DFT results

formula; case; functional; remark; Zn 2p3/2 BE (vs. E_vac of the adsorbate-free surface, one-point calibration to experiment) [eV]
bare a-InGaZnO4 surface; "surface Zn atom (bonded to 3 O, and to O of the adsorbate; 1.6 Å below the adsorbate-free surface's top heavy atom) beside intact adsorbed EtOH, coverage 0.86 per nm²"; PBEsol ΔSCF on r²SCAN+rVV10 geometries; "its lab check passed, but had no case like this; one small patch, and a learned potential made the glass; its calibration, in a metal, may not carry over"; 1027.34